Calculated properties

Compound  Symmetry  Functional  Remark  Maximum zone-center phonon frequency (no LO-TO splitting) [1/cm]
ordered Cd<sub>0.8</sub>Mg<sub>0.2</sub>S<sub>0.8</sub>Te<sub>0.2</sub>  I-4m2  PBEsol  without LO-TO splitting  335